DFT results

r²SCAN+U gives Cs3NiO2(O2)2 (space group #2) a formation energy of -1.10 eV per atom.